Calculated properties

NbWSe3Te [P3m1], -3% biaxial strain in the (0001) plane
functional: PBE+D3(BJ)
a-axis length: 3.285 angstrom
lattice constant c: 13.22 angstrom
crystal density: 8.623 g/cc
average nearest-neighbor distance ⟨d<sub>NN</sub>⟩: 2.587 angstrom
shortest center-to-vertex distance in the W coordination polyhedron: 2.534 angstrom
distance from W to its farthest first-shell neighbor: 2.536 angstrom